Compound, Symmetry, Case, Theory, Remark, Result
disilicon dinitride oxide, #36, "N on the O site, overall spin moment 1 μB when the defect charge is 0, 0 μB when it is -1", DD-r2SCAN, "such barriers missed their lab check, and real ones can be far lower", Marcus barrier for hole capture in charge state -1 0.79 eV
aluminum nitride, -, "Ge dopant on an Al site adjacent to a vacant N site, spin magnetic moments of 0 and 1 μB in charge states 0 and -1, respectively, metastable in charge state 0", HISS, "one charge is never the lowest (negative U); such barriers missed their lab check, and real ones can be far lower", Marcus barrier for conduction-band electron capture by the 0 charge state 0.06 eV
baddeleyite (zirconia), -, "O self-interstitial, overall spin moment 1 μB when the defect charge is +1, 0 μB when it is 0", HSE06, "one charge is never the lowest (negative U); one vibration describes it poorly; from an extrapolated curve; such barriers missed their lab check, and real ones can be far lower", Marcus barrier for conduction-band electron capture by the +1 charge state 1.27 eV
gallium arsenide, -, "Se dopant on an As site adjacent to a vacant As site, overall spin moment 1 μB when the defect charge is +1, 0 μB when it is 0", r²SCAN, "one charge is never the lowest (negative U); one vibration describes it poorly; from an extrapolated curve; such barriers missed their lab check, and real ones can be far lower", Marcus barrier for hole capture in charge state 0 0.02 eV
alpha-quartz silica, #154, "B interstitial defect, spin magnetic moments of 1 and 0 μB in charge states +2 and +1, respectively, metastable in charge state +2", r²SCAN, "one charge is never the lowest (negative U); from an extrapolated curve; such barriers missed their lab check, and real ones can be far lower", Marcus barrier for conduction-band electron capture by the +2 charge state 2.15 eV; Marcus barrier for hole capture in charge state +1 0.29 eV
β-silicon nitride, -, "O interstitial defect adjacent to an O interstitial defect, spin magnetic moments of 0 and 1 μB in charge states 0 and -1, respectively, metastable in charge state -1", DD-r2SCAN, "a lower electronic state was found; other motions may carry the capture; such barriers missed their lab check, and real ones can be far lower", Marcus barrier for conduction-band electron capture by the 0 charge state 1.61 eV
silicon, -, "substitutional Bi dopant adjacent to a N interstitial defect, overall spin moment 1 μB when the defect charge is +1, 0 μB when it is 0", HSE06, "other motions may carry the capture; such barriers missed their lab check, and real ones can be far lower", Marcus barrier for conduction-band electron capture by the +1 charge state 0.13 eV
4H-SiC, P63mc, "vanadium (V, which isn't a vacancy) on Si's site next to a vacancy of Si, on the hexagonal site of Si and the quasi-cubic site of Si, net spin 2 μB at charge -1 and 1 μB at charge -2", r²SCAN, "the spin is unsure; such barriers missed their lab check, and real ones can be far lower", Marcus barrier for conduction-band electron capture by the -1 charge state 0.09 eV; Marcus barrier for hole capture in charge state -2 1.99 eV
β-Ga2O3, C2/m, "interstitial H next to interstitial O, net spin 1 μB at charge 0 and 0 μB at charge -1, in a metastable form at charge -1", HISS, "one charge is never the lowest (negative U); the host also self-traps holes; such barriers missed their lab check, and real ones can be far lower", Marcus barrier for hole capture in charge state -1 0.10 eV
gallium antimonide, -, "Ga on the Sb site, overall spin moment 0 μB when the defect charge is 0, 1 μB when it is -1", HSE06, "the spin is unsure; depends on the cell's size; such barriers missed their lab check, and real ones can be far lower", Marcus barrier for hole capture in charge state -1 0.04 eV
zinc-blende ZnSe, F-43m, "Ge on Zn's site, net spin 0 μB at charge +2 and 1 μB at charge +1", HISS, "such barriers missed their lab check, and real ones can be far lower", "Marcus barrier for conduction-band electron capture by the +2 charge state 0.25 eV; classical barrier to hole trapping by the defect in charge state +1, from configuration-coordinate curves 0.31 eV; Marcus barrier for hole capture in charge state +1 0.23 eV"
gallium nitride, -, "Sc dopant on a Ga site adjacent to a N self-interstitial, overall spin moment 1 μB when the defect charge is +2, 2 μB when it is +1", r²SCAN, "other motions may carry the capture; the carrier changes its orbital on the way; one charge would lose its carrier to a band; from an extrapolated curve; such barriers missed their lab check, and real ones can be far lower", Marcus barrier for conduction-band electron capture by the +2 charge state 0.39 eV
anatase (titanium dioxide), -, "Sn dopant on a Ti site, overall spin moment 1 μB when the defect charge is +1, 0 μB when it is 0", DD-r2SCAN, "from an extrapolated curve; such barriers missed their lab check, and real ones can be far lower", Marcus barrier for conduction-band electron capture by the +1 charge state 0.77 eV